DFT results

| formula | symmetry | case | method | calculated band gap [eV] |
|---|---|---|---|---|
| Y2Au2Pb(100) slab | P4_2/mnm, #136 | 15.9 Å film | DFT-HSE06 | 0.00 |
| HfTi2N(100) slab | Cmmm, #65 | 4.6 Å film | DFT-HSE06 | 0.00 |
| Y3NiSn5 | P-62m | (10-10) surface, 19.9 Å film | DFT-HSE06 | 0.00 |
| Sn2SiGe2(010) slab | C2/m, #12 | 7.6 Å film | OFR2 | 0.00 |
| Sc2IrCo(110) slab | Fm-3m, #225 | 6.7 Å film | DFT-HSE06 | 0.00 |
| H4Hg2N2BrCl | Pmm2 | - | SG4 | 2.36 |
| MgZn2SSe2(11-20) slab | P3m1, #156 | 6.0 Å film | HSEsol | 3.25 |
| Sc5SbTe4(100) slab | I4/m, #87 | 9.2 Å film | HISS | 0.00 |